formula, case, theory, remark, ⁷¹Ga C_Q [MHz]
amorphous InGaZnO4 of low density (5.24 g/cm³), "Ga atom (bonded to 4 O at 1.80 to 1.92 Å), defect-free, quenched sample 6", r²SCAN with semicore states, such values missed their lab check; a learned potential made the glass, 29.2